Calculated properties

compound & space group & theory & result \\
\hline
BeSe & P-3m1 & r2SCAN+rVV10 & formation energy -0.83 eV/atom \\
alpha-LiErO2 & - & r²SCAN & mean electron effective mass 0.47 m_e \\
Tl2Ge3Br8 & C2/m & r2SCAN+rVV10 & mean electron effective mass 0.62 m_e \\
RbKThBr6 & P-31c & r2SCAN+rVV10 & energy above hull 46 meV/atom; cohesive energy 3.86 eV/atom; density 3.74 g/cm³; formation energy with spin-orbit coupling -1.972 eV/atom \\